Computed values

crystal, space group, system, method, remark, result
ordered Sc2Te1.5Se1.5, C2, -, SCAN, doubtful: it includes the strain energy of another functional's geometry, formation energy from the elements -1.58 eV atom⁻¹
AgAlAu4Mg2(11-20) surface, R-3m, 11.4 Å thick film, SG4, -, mean density of states in a window of roughly ±0.2 eV centred on EF 0.323 states/eV per atom
wurtz-stannite copper zinc silicon sulfide, -, "Ta at the Cu position (TaCu), x_Ta = 12.5%", DFT (r2SCAN), -, a 7.356 angstrom; length of lattice vector b 6.492 angstrom; c-axis length 6.122 angstrom; average nearest-neighbor distance at the 4-coordinate dopant site 2.395 angstrom; relative change in mean atomic volume 2.010 %
KNaLaNbO5, P4/nmm, "(100) surface, 11.5 Å film", DFT (r2SCAN), -, specific surface energy 0.90 J/m^2
C2Nb4SSn, P-6m2, -, DFT (PBEsol), -, formation energy from the elements -0.75 eV atom⁻¹
MoN4Zn3, Pmn2_1, "O at the N position (ON) (site 2 of 3), site fraction 1/16", DFT (r2SCAN), -, total spin magnetic moment of the cell 1 Bohr magnetons; maximum local spin moment 0.650 Bohr magnetons
GdCuCd, P-62m, "(10-10) surface, 12.8 Å film", DFT (r2SCAN), -, specific surface energy 1.34 J/m^2
Al6LaMn2Y, Fm-3m, -, DFT (r2SCAN), -, calculated band gap Eg 0.00 eV
As2HgK2Na2, R-3m, -, DFT (LDA), -, conduction-band effective mass 0.21 m_e
CaPt2ScTi(100) surface, I-4m2, 10.9 Å thick film, DFT (LDA), doubtful: it includes the strain energy of another functional's geometry, specific surface energy 1.47 J/m^2
As4AuCu3Sr2, P-4m2, "P at the As position (PAs) (site 1 of 3), site fraction 1/16", r2SCAN+SOC, -, mean density of states in a window of roughly ±0.4 eV centred on EF 0.337 states/eV per atom
Cu2Ru3TaTi4, Cm, "neutral Ta on the Ti site (TaTi) (site 4 of 4), 30-atom supercell, referenced to the pure elements", MACE-MPA-0 (machine-learned potential), -, formation enthalpy 0.72 eV